First-principles data

| Crystal | Space group | Theory | Energy of formation [eV/atom] |
|---|---|---|---|
| La3P2S | I4/mmm | r2SCAN | -2.1 |
| cubic PmPd2Bi | Fm-3m, #225 | r2SCAN | -0.8 |
| monoclinic Ga(NO2)(NO3)4 | C2, #5 | r2SCAN+rVV10 | -0.5 |
| orthorhombic Th2AsON | Pmmn, #59 | r2SCAN | -2.5 |
| cubic NbCo2Be | Fm-3m, #225 | r2SCAN | -0.2 |
| hexagonal YNi4Sn | P6/mmm, #191 | r2SCAN | -0.3 |
| triclinic K3AlZrBr10 | P1, #1 | r2SCAN | -1.7 |
| hexagonal Pt3PbBi4 | P6_3/mmc, #194 | r2SCAN | -0.2 |
| cubic Na2ZrF6 | Fm-3m, #225 | HSE06 | -3.3 |
| triclinic CoGaF7 | P-1, #2 | r2SCAN+U | -2.1 |
| orthorhombic Li4La3Ge4 | Immm, #71 | r2SCAN+rVV10 | -0.8 |
| rhombohedral Li4AgI5 | R3m, #160 | r2SCAN+rVV10 | -1.1 |
| tetragonal V5Ga3 | I4/mcm, #140 | r2SCAN | -0.3 |
| thiogallate-type CdAl2S4 | - | r2SCANh | -1.2 |
| trigonal Ba2I2O3 | P-3m1, #164 | r2SCAN+rVV10 | -2.0 |
| trigonal Th2CO2 | P-3m1, #164 | r2SCAN | -2.6 |